interstitial H in a stack of amorphous Al₂O₃ sandwiched between W(110) electrodes, with an excess of 6.2 O per nm² (3.8 Å inside the electrode from interface 1, 8.8×10¹³ per cm²) was studied in LAK (remark: one site in one model; only its sign was checked against measurements), where its shift of the electron barrier (positive if the effective work function rises) equals 0.02 eV.

Within LAK, an O vacancy in a stack of monoclinic ZrO2(010) between TiN(001) electrodes with 5.5 more O per nm² (4.2 Å from the electrode's outer plane at interface 2, in the monoclinic ZrO2, at a site bonded to 3 Zr, 9.2×10¹³ per cm²) (remark: one site in one model; only its sign was checked against measurements) is found to have a shift of the electron barrier (positive if the effective work function rises) of -0.35 eV.

F on O's site in a stack of monoclinic HfO₂(010) between TiN(001) electrodes with 3.7 more O per nm² (2.0 Å from the electrode's outer plane at interface 1, at a site bonded to 2 Hf + 1 Ti, 9.4×10¹³ per cm²) was studied in DFT-PBEsol (remark: one site in one model; only its sign was checked against measurements), where its shift of the electron barrier (positive if the effective work function rises) equals -0.13 eV.

Within DFT (r2SCAN), a Ti vacancy in a stack of orthorhombic Hf0.5Zr0.5O2 between TiN(111) electrodes with 5.6 more O per nm² (2.3 Å inside the electrode from interface 1, at a site bonded to 6 N, 6.3×10¹³ per cm²) (remark: one site in one model; the oxide holds a little charge at the Fermi level; only its sign was checked against measurements) is found to have a shift of the electron barrier (positive if the effective work function rises) of 0.02 eV.

a Mo vacancy in a stack of amorphous Al2O3 between Mo(110) electrodes (in the electrode's outer plane at interface 1, at a site bonded to 3 Al + 10 Mo, 8.9×10¹³ per cm²) was studied in hybrid DFT (HSE06) (remark: one site in one model; the defect moves or rebonds away from this site; includes a wider rearrangement of the stack; only its sign was checked against measurements), where its shift of the electron barrier (positive if the effective work function rises) equals 0.49 eV.

Within DFT (r2SCAN), N on O's site in a stack of amorphous Al₂O₃ between TaN(001) electrodes with 4.8 more O per nm² (2.1 Å from the electrode's outer plane at interface 1, at a site bonded to 2 Al + 1 Ta, 8.0×10¹³ per cm²) (remark: one site in one model; only its sign was checked against measurements) is found to have a shift of the electron barrier (positive if the effective work function rises) of 0.03 eV.

Within hybrid DFT (HSE06), interstitial H in a stack of amorphous SiO2 between TiN(001) electrodes with 1.7 more O per nm² (2.0 Å from the electrode's outer plane at interface 1, 8.6×10¹³ per cm²) (remark: one site in one model; only its sign was checked against measurements) is found to have a shift of the electron barrier (positive if the effective work function rises) of 0.26 eV.

Within DFT (r2SCAN), interstitial O in a stack of amorphous SiO2 between W(110) electrodes with 1.8 more O per nm² (3.6 Å inside the electrode from interface 1, 8.8×10¹³ per cm²) (remark: one site in one model; only its sign was checked against measurements) is found to have a shift of the electron barrier (positive if the effective work function rises) of 0.04 eV.

Within LAK, N substituting for O in a stack of amorphous HfO₂ sandwiched between W(110) electrodes, with 6.2 nm⁻² of excess O (1.3 Å from the electrode's outer plane at interface 1, at a site bonded to 1 Hf + 2 W, 8.8×10¹³ per cm²) (remark: one site in one model; only its sign was checked against measurements) is found to have a shift of the electron barrier (positive if the effective work function rises) of 0.01 eV.

Within hybrid DFT (HSE06), O_i in a TiN(001)/a-Ta₂O₅/TiN(001) stack with 5.2 extra O atoms/nm² (1.8 Å from the electrode's outer plane at interface 1, 8.6×10¹³ per cm²) (remark: one site in one model; includes a wider rearrangement of the stack; only its sign was checked against measurements) is found to have a shift of the electron barrier (positive if the effective work function rises) of 0.11 eV.

H interstitial in a stack of amorphous HfO₂ between two TaN(001) electrodes (3.2 Å inside the electrode from interface 1, 8.0×10¹³ per cm²) was studied in DFT-PBEsol (remark: one site in one model; includes a wider rearrangement of the stack; only its sign was checked against measurements), where its shift of the electron barrier (positive if the effective work function rises) equals -0.02 eV.

O interstitial in an electrode/dielectric/electrode stack of (001)-oriented monoclinic HfO₂ between TaC(001) (2.1 Å from the electrode's outer plane at interface 2, 7.5×10¹³ per cm²) was studied in DFT (r2SCAN) (remark: one site in one model; only its sign was checked against measurements), where its shift of the electron barrier (positive if the effective work function rises) equals 0.16 eV.

Within DFT (r2SCAN), an O vacancy in a stack of amorphous SiO2 between Ru(0001) electrodes with 1.1 more O per nm² (3.8 Å from the electrode's outer plane at interface 1, in the amorphous SiO2, at a site bonded to 2 Si, 10.5×10¹³ per cm²) (remark: one site in one model; only its sign was checked against measurements) is found to have a shift of the electron barrier (positive if the effective work function rises) of 0.04 eV.

Si_Ti in a stack of (001)-oriented m-HfO₂ between (001)-oriented Ti₃AlC electrodes (in the electrode's outer plane at interface 1, at a site bonded to 4 Al + 1 C + 1 O, 7.5×10¹³ per cm²) was studied in DFT (r2SCAN) (remark: one site in one model; includes another atom's leaving its site; only its sign was checked against measurements), where its shift of the electron barrier (positive if the effective work function rises) equals 0.07 eV.

Within hybrid DFT (HSE06), one Si atom replacing Mo in the Mo(110)/a-SiO₂/Mo(110) structure with 1.8 added O per nm² (in the electrode's outer plane at interface 1, at a site bonded to 6 Mo + 2 O, 8.9×10¹³ per cm²) (remark: one site in one model; includes another atom's leaving its site; includes a wider rearrangement of the stack; only its sign was checked against measurements) is found to have a shift of the electron barrier (positive if the effective work function rises) of 0.00 eV.

Within LAK, interstitial H in a stack of amorphous Al2O3 between TiN(001) electrodes (1.1 Å from the electrode's outer plane at interface 1, 8.6×10¹³ per cm²) (remark: one site in one model; only its sign was checked against measurements) is found to have a shift of the electron barrier (positive if the effective work function rises) of -0.07 eV.

F on O's site in a stack of amorphous SiO₂ between TaN(001) electrodes with 4.0 more O per nm² (2.5 Å from the electrode's outer plane at interface 1, at a site bonded to 1 Si + 1 Ta, 8.0×10¹³ per cm²) was studied in hybrid DFT (HSE06) (remark: one site in one model; only its sign was checked against measurements), where its shift of the electron barrier (positive if the effective work function rises) equals -0.34 eV.

an O vacancy in an Mo(110)–m-HfO₂(010)–Mo(110) sandwich containing 5.6 surplus O atoms per nm² (1.9 Å from the electrode's outer plane at interface 1, at a site bonded to 2 Hf + 1 Mo, 9.4×10¹³ per cm²) was studied in LAK (remark: one site in one model; only its sign was checked against measurements), where its shift of the electron barrier (positive if the effective work function rises) equals -0.06 eV.

Within DFT (r2SCAN), F doping on the O site in an amorphous SiO₂ capacitor stack with Pt(111) electrodes on both sides (2.2 Å from the electrode's outer plane at interface 1, at a site bonded to 2 Pt + 1 Si, 9.9×10¹³ per cm²) (remark: one site in one model; includes a wider rearrangement of the stack; only its sign was checked against measurements) is found to have a shift of the electron barrier (positive if the effective work function rises) of -0.17 eV.

Within LAK, C on O's site in a stack of monoclinic HfO2(010) between Pt(111) electrodes (1.3 Å from the electrode's outer plane at interface 1, at a site bonded to 2 Hf + 1 Pt, 9.4×10¹³ per cm²) (remark: one site in one model; the defect moves or rebonds away from this site; run without spin; only its sign was checked against measurements) is found to have a shift of the electron barrier (positive if the effective work function rises) of -0.19 eV.